With PBE, we obtain for vacancy-ordered double perovskite Rb2ZrCl6 (Fm-3m) a mean high-frequency relative permittivity of 2.782, a directionally averaged long-wavelength refractive index of 1.668 and a birefringence Δn (ne − no) of 0.000. Calculations on HfTiS4 (Pmmn, orthorhombic) with PBE yield a harmonic mean of the directional hole effective masses of 0.348 m_e. With LDA, we obtain for BiInGa2O6 (P-3m1) an E_form of -1.8 eV/atom. Calculations on CaWO4 (I41/a) (-1% biaxial strain in the (001) plane) with PBE yield a harmonic mean of the directional hole effective masses of 2.207 m_e, an E_strained − E_unstrained of 1.538 meV/atom and an average in-plane stress (tensile positive) of -1.592 GPa. Calculations on Cd3S2Se (P-3m1, trigonal) with PBE (remark: without LO-TO splitting) yield a highest phonon wavenumber at q = 0 (without LO–TO splitting) of 246 1/cm. Calculations on TiRe7 (P2/m, monoclinic) with PBEsol yield a cell volume per atom of 15 Å^3/atom. With PET-OMat-S (machine-learned potential), we obtain for InGa2N3 (I-4m2, tetragonal) (uniaxially strained by -1% along [001]) a cell volume per atom of 13 Å^3/atom. With PBE, we obtain for MnFePtNi9 (P4mm) a DOS near EF (about ±0.4 eV) of 1.133 states/eV per atom, a spin polarization near EF of -41.43 % and a largest on-site spin moment of 3.372 μB. With PET-OMat-S (machine-learned potential), we obtain for Sn5Si6 (C2/c, monoclinic) a cell volume per atom of 22 Å^3/atom. With r2SCAN, we obtain for CaTiO2S (P4/mmm, tetragonal) (remark: doubtful: it includes the strain energy of another functional's geometry) an E_form of -2.7 eV/atom. Calculations on CdHgSSe (P3m1, trigonal) ((0001) in-plane biaxial strain of -3%) with B3LYP yield a calculated minimum direct energy gap of 0.992 eV. Calculations on MgZnO2 (P4/mmm) (-0.75% biaxial strain in the (001) plane) with PBEsol yield a lowest Γ-point phonon frequency excluding acoustic modes (imaginary reported as negative) of 188.2 1/cm, a mean high-frequency relative permittivity of 4.250, a directionally averaged long-wavelength refractive index of 2.061 and a birefringence Δn (ne − no) of 0.010. Calculations on Hf2S3O (P21, monoclinic) ((001) plane strained biaxially by +2.4%, remaining dimensions unchanged) with PBE (remark: doubtful) yield an E_strained − E_unstrained of 13.87 meV/atom. With PBE, we obtain for double perovskite barium iron molybdate (Fm-3m, cubic) (P = 4 GPa) a magnetization M of 0.4 Bohr magnetons per atom. Experimentally, Ba2FeMoO6 (double perovskite, Fm-3m) at ambient pressure has a saturation moment per atom of 0.3 μB (polycrystal, high-field value, low temperature, SQUID magnetometry). With r2SCAN, we obtain for Na2Zr3Cl8 (R3m, rhombohedral) a harmonic mean of the directional hole effective masses of 2.812 m_e. With PBE, we obtain for rock-salt MgS (Fm-3m) (+2% biaxial strain in the (001) plane) a calculated minimum direct energy gap of 3.494 eV.